Simulation summary

[GGA-PBEsol] MgCdZn2Se4 [Cm]: average electron effective mass = 0.11 m₀
[SevenNet-0 (machine-learned potential)] rhombohedral GaIn3H12 [R-3m]: Hill-averaged shear modulus GH = 14.92 GPa, VRH Young's modulus = 36.15 GPa, elastic constant C11 = 40.77 GPa, elastic constant C12 = 10.49 GPa, elastic constant C13 = 8.78 GPa, elastic constant C33 = 50.74 GPa